Simulation summary

(1 1 0)-oriented Mo2CoNi surface (Pmmm), slab thickness = 4.3 Å
functional: DFT-PBE
average DOS within approximately ±0.2 eV of the Fermi level: 1.318 states/eV per atom